Simulation summary

| Compound | Space group | Case | Method | Remark | E_form [eV] |
|---|---|---|---|---|---|
| Y₂ZrO₅ | No. 15 | V_Zr⁰, 32-atom cell, from the pure elements | DFT-r2SCAN | doubtful: the cell, or its vacuum, may be too small for this result | 16.2 |
| Sr3Ga3Ge2TaO14 | P321 | neutral Sr vacancy, 46-atom cell, from the pure elements | DFT-PBEsol | doubtful: the cell isn't fully relaxed | 10.6 |
| TiSn₄Se₁₀ | - | V_Se⁰ (site 1 of 5) in a sheet, 30-atom cell, from the pure elements | DFT-HSE06 | doubtful: it includes the strain energy of another functional's geometry | 1.1 |
| La₈As₄PSe₃ | No. 166 | V_As⁰ (site 1 of 2), 32-atom cell, from the pure elements | DFT-HSE06 | doubtful: it includes the strain energy of another functional's geometry | 4.1 |
| Nb₆NiCu | No. 139 | V_Nb⁰ (next to 2 Cu, 10 Nb and 2 Ni), 32-atom cell, from the pure elements | DFT-r2SCAN | - | 2.5 |
| La₆AsP₂Se₃ | No. 12 | P_Se⁰ (site 1 of 2), 36-atom cell, from the pure elements | DFT-PBEsol | - | 0.9 |
| Ti4CoPd | P4/mmm | neutral Ti vacancy (14-fold site), 24-atom cell, from the pure elements | r²SCAN+rVV10 | - | 2.6 |
| Ta₂Mo₅ | No. 166 | V_Mo⁰ (next to 10 Mo and 4 Ta), 28-atom cell, Ta-rich | DFT (LDA) | doubtful: it includes the strain energy of another functional's geometry | 3.8 |
| MnRuFeAl | R3m | neutral Mn vacancy, 32-atom cell, from the pure elements | DFT-HSE06 | doubtful: it includes the strain energy of another functional's geometry | 1.1 |
| Ca2Cu3ZnGa4 | P-4m2 | neutral Ga-on-Cu antisite (4-fold site), 30-atom cell, from the pure elements | DFT-HSE06 | doubtful: it includes the strain energy of another functional's geometry | -0.4 |
| La₂HfRh₄Ge₃ | No. 115 | Hf_Rh⁰ (site 2 of 3), 30-atom cell, from the pure elements | r²SCAN+SOC | doubtful: it includes the strain energy of another functional's geometry | 1.5 |
| Mo₄Al₃ | No. 139 | V_Mo⁰ (next to 5 Al and 9 Mo), 35-atom cell, Al-rich | DFT-PBEsol | - | 1.8 |
| Li4NbFe3O12 | P2 | neutral Fe vacancy (site 2 of 3), 40-atom cell, from the pure elements | DFT-r2SCAN | not the ground state; doubtful | 10.0 |
| PdCuAl₂ | No. 123 | V_Cu⁰, 32-atom cell, from the pure elements | DFT-HSE06 | doubtful: it includes the strain energy of another functional's geometry | 0.5 |
| La₄Cu₂O | No. 139 | V_La⁰ (next to 1 Cu and 1 O), 35-atom cell, from the pure elements | r²SCAN+D4 | - | 2.1 |
| LaMnGe | No. 129 | Mn_La⁰, 24-atom cell, from the pure elements | DFT-r2SCAN | doubtful: it relaxed to a cell whose proportions differ from the given one's by over 8% | 2.6 |